Calculated properties

monoclinic Ba3CaMgSi2N6 in No. 9 was studied in DFT-r2SCAN, where its formation energy equals -1.18 eV/atom.
Within DFT-r2SCAN, hexagonal V17B36 in No. 191 (no spin) is found to have a formation energy of -0.74 eV/atom.
tetragonal Ba2Th2ScSb3S2 in No. 139 was studied in r2SCAN+rVV10, where its formation energy equals -1.59 eV/atom.
Within HSEsol, monoclinic LiMg16Zn15Te31F in No. 8 is found to have a formation energy of -0.84 eV/atom.
Within r2SCAN+rVV10, Nb6Sn3C4 in P-31m is found to have a formation energy of -0.51 eV/atom.
Within r2SCAN+rVV10, Hf6Ge7Se7 in P4/nmm is found to have a formation energy of -0.97 eV/atom.
monoclinic Sr2Bi2O5 in No. 11 was studied in DFT-HSE06, where its formation energy equals -1.95 eV/atom.
tetragonal K4Mg3ZnP4 in No. 111 was studied in DFT-HSE06, where its formation energy equals -0.68 eV/atom.
cubic Ni6RhO8 in No. 225 was studied in DFT-r2SCAN, where its formation energy equals -1.07 eV/atom.
tetragonal GdMgAlSiN4 in No. 82 was studied in DFT-HSE06, where its formation energy equals -1.29 eV/atom.
Within DFT-r2SCAN, Ba2TiTaO6 in Fm-3m is found to have a formation energy of -3.33 eV/atom.
SnSi7 in P63mc was studied in r2SCAN+rVV10, where its formation energy equals 0.07 eV/atom.
monoclinic Ca2HfZrO6 in No. 14 was studied in DFT-r2SCAN, where its formation energy equals -3.64 eV/atom.
Within DFT-r2SCAN, KBa2Au4 in I-42d is found to have a formation energy of -0.60 eV/atom.
Within r2SCAN+rVV10, tetragonal NaScBi in No. 139 is found to have a formation energy of -0.54 eV/atom.
triclinic Ni7RhAs7Se8S in No. 1 was studied in DFT-r2SCAN, where its formation energy equals -0.35 eV/atom.
cubic Ta7Sb in No. 229 was studied in DFT-r2SCAN, where its formation energy equals -0.04 eV/atom.
Within DFT-r2SCAN, monoclinic NaSr2Ta5O10 in No. 11 is found to have a formation energy of -2.75 eV/atom.
Within DFT-r2SCAN, trigonal Ta3C2 in No. 164 is found to have a formation energy of -0.61 eV/atom.
rhombohedral ReB3 in No. 166 was studied in DFT-r2SCAN, where its formation energy equals -0.12 eV/atom.
Within DFT-r2SCAN, rhombohedral RbHf2Zr2N5 in No. 166 is found to have a formation energy of -1.70 eV/atom.
cubic HgIn2O4 in No. 227 was studied in r2SCAN+rVV10, where its formation energy equals -1.47 eV/atom.
Within DFT-r2SCAN, orthorhombic Zr6Ni7Sn6 in No. 21 is found to have a formation energy of -0.67 eV/atom.
cubic AlN in No. 225 was studied in r2SCAN+rVV10, where its formation energy equals -1.54 eV/atom. As measured, AlN (hexagonal, P63mc) has a formation enthalpy of -318 kJ/mol (298 K).